First-principles data

Within r2SCAN+rVV10, ordered Hf0.5Zr0.5Se1.5Te0.5 [P3m1] is found to have a lowest optical phonon at the zone centre (negative if imaginary) of 21.92 cm⁻¹.
Within PET-MAD-S 1.6 (machine-learned potential), the Pd-In compound Pd5In [R32] is found to have a bulk modulus of 151 GPa.
NaGeSb [P63mc] (+2% biaxial strain in the (0001) plane) was studied in HSEsol+SOC (remark: doubtful: the gap is so narrow that the bands may be crossed or inverted), where its theoretical smallest direct gap equals 0.517 eV.
KInCl4 (potassium indium chloride) [I-4] was studied in r2SCAN meta-GGA, where its electron effective mass equals 0.66 electron masses.